According to RPBE, Ru (Fm-3m) (biaxial tension, εxx = εyy, σzz = 0, z ⊥ (100)) (remark: past the first instability in r2SCAN) has an average in-plane true stress at 13% biaxial strain of 29.5 GPa and an average in-plane true stress at 14% biaxial strain of -8.95 GPa.